DFT results

GaAl7Sb8 (space group F-43m); r²SCAN+rVV10; incompressibility 57 GPa
BaKrF<sub>8</sub> (space group P422, No. 89), element: F; r²SCAN-L; average ¹⁹F absolute shielding σ<sub>iso</sub> -775 ppm; spread in fluorine-19 nuclear shielding constants among sites 0 ppm
ScNb<sub>3</sub>O<sub>6</sub> (space group P6<sub>3</sub>22, No. 182); G0W0 with spin-orbit coupling; theoretical band-gap energy 2.07 eV
θ-Ni<sub>2</sub>Si(10-12) surface (space group P6<sub>3</sub>/mmc, No. 194), non-spin-polarized; r2SCAN; specific surface energy 1.96 J/m²
ordered LiCu<sub>2</sub>Ge<sub>0.25</sub>Si<sub>0.75</sub> (space group Pm-3m, No. 221); r²SCAN, from the optical spectrum; ħω_p (Drude) 7.36 eV
Ca<sub>2</sub>FePdH<sub>6</sub> (space group C2/m, No. 12); r2SCAN; total magnetic moment per atom 0.00 μB per atom
InTaO3 (space group Fd-3m); r2SCAN; total magnetic moment per atom 0.00 μB per atom
Mo<sub>2</sub>Mn<sub>3</sub>Ge<sub>3</sub> (space group P6<sub>3</sub>/mcm, No. 193); r2SCAN; ΔE vs. competing phases 39 meV/atom; Fermi-level density of states 0.39 per eV per atom
AuInO<sub>2</sub>(01-12) surface (space group R-3m, No. 166); r²SCAN+rVV10; specific surface energy 0.98 J/m²
Sc<sub>2</sub>GeS<sub>5</sub> (space group Imm2, No. 44), temperature: 300; r2SCAN; κ<sub>L</sub> along the highest-κ direction at 300 K (r2SCAN, BTE) 12.31 W m⁻¹ K⁻¹; isotopically pure average lattice thermal conductivity at 300 K (r2SCAN, BTE) 7.26 W m⁻¹ K⁻¹; proportion of heat-carrying phonon scattering due to four-phonon interactions in an r2SCAN BTE calculation at 300 K 10.1 %; Λ<sub>50</sub> at 300 K (phonon BTE, r2SCAN) 33.7 nm; a-axis lattice thermal conductivity at 300 K (r2SCAN, phonon BTE) 12.31 W m⁻¹ K⁻¹; κ<sub>L</sub> along b at 300 K (r2SCAN, phonon BTE) 4.20 W m⁻¹ K⁻¹
BaS<sub>7</sub> (space group C2, No. 5), element: Ba; r2SCAN; r²SCAN minimum phonon wavenumber (q = 0 optical modes and cell-doubling modes) 17 cm-1
MoB<sub>2</sub>O<sub>6</sub> (space group C2, No. 5); HSE06 (remark: without LO-TO splitting); highest phonon wavenumber at q = 0 (without LO–TO splitting) 1485 cm-1